First-principles data

DFT (r2SCAN) predicts that a Zn atom (bonded to 5 O; 2.65 Å from the defect) at interstitial H (charge +1; as a hydroxyl; nearest metals Zn at 2.4 Å, Zn at 2.4 Å, Zn at 2.5 Å, Zn at 2.7 Å and In at 2.7 Å) in amorphous oxide with a metal composition of In:Ga:Zn = 1:1:4 (remark: such values missed their lab check; a learned potential made the glass; the sign means little, as η is near 1) has a zinc-67 quadrupolar coupling C_Q of 8.9 MHz and an EFG tensor asymmetry of 0.95.

LAK on r2SCAN geometries predicts that an O atom (bonded to 2 Ga and 1 Zn; 3.49 Å from the defect) at an O vacancy holding one H (charge +1; as H on metal; the missing O was bonded to 2 Ga and 1 Zn; nearest metals Ga at 1.8 Å, Zn at 2.0 Å, Ga at 3.1 Å, Ga at 3.5 Å and Zn at 3.6 Å) in amorphous Ga-Zn oxide (Ga:Zn = 1:1) (remark: such values missed their lab check; a learned potential made the glass) has a ¹⁷O QCC (C_Q) of 5.79 MHz.

r2SCAN+rVV10 predicts that a loss peak (mostly the bend of NH bonded to two Si) in the infrared difference spectrum (after less before, reacting groups only, field normal to the surface, 20 cm-1 line width) of the step N-H* + N-HfCl3* → (N)2HfCl2* + HCl (earlier: HfCl4 binds at N-H and loses Cl as HCl) on (0001) surface of β-Si3N4 bearing 6.0 NH2 and 6.0 NH per square nanometer (1.5 nm² surface cell) (remark: not checked against measurements; the product may have lower forms) has an equivalent single-line IR intensity of the bleach (peak-height basis, per cell) of 5.8 km/mol.

DFT (r2SCAN) predicts that an Ar(i) center in intermetallic IrAl (space group Pm-3m, no. 221) (most stable position, Ar coordination: 4 Al + 2 Ir) (remark: the real crystal is probably full of vacancies, unlike this ideal one; rough, from a coarse k-mesh) has a relaxation volume ΔV_rel of 29.3 Å^3.

hybrid DFT (HSE06) predicts that Si on C's site near the interface of nitrided SiO2 on the polar faces of 4H-SiC (3.1 Å into the 4H-SiC from interface 2, the C face, (000-1), of 4H-SiC against nitrided SiO2, at a site bonded to 4 Si) (remark: one site in one model; includes a wider rearrangement of the stack; not converged with the cell's size; this method missed its lab check) has a thermodynamic transition level ε(+4/+1) relative to the 4H-SiC valence band maximum of 0.27 eV, an EC − ε(+4/+1) of 4H-SiC of 2.86 eV, a +4/+1 trap level above the valence band edge of amorphous SiO2 of 2.57 eV and a trap depth below the conduction band of amorphous SiO2, +4/+1 transition of 4.90 eV.

rev-vdW-DF2 gives substrate-free 1L 2H-WSe2 with one Te adatom a preferred charge state when the Fermi level lies at the middle of the band gap of 0.00 e.

HSE06 at r2SCAN's lattice gives Mg on Si's site next to Si on C's site in 4H-SiC (space group P63mc) (4H polytype, charge -1, C3v symmetry, local vibrational mode: the 2nd highest of 4, mostly of atoms other than the defect's Mg, 2-fold degenerate, in a phonon gap) (remark: its lab check passed, but had no case like this) a harmonic vibrational wavenumber of 711 cm-1.

DD-RSH-CAM gives P on Zn's site in MgZnSe2 (space group P-4m2) (an ordered alloy) a nearest-neighbour distance dNN of P (neighbour: Se), charge 0 of 2.36 angstrom, a magnitude of the P displacement from its lattice site for defect charge 0 of 1.11 angstrom, a nearest-neighbour distance dNN of P (neighbour: Se), charge -1 of 2.42 angstrom, a magnitude of the P displacement from its lattice site for defect charge -1 of 0.93 angstrom, a nearest-neighbour distance dNN of P (neighbour: Se), charge -2 of 2.42 angstrom and a magnitude of the P displacement from its lattice site for defect charge -2 of 1.62 angstrom.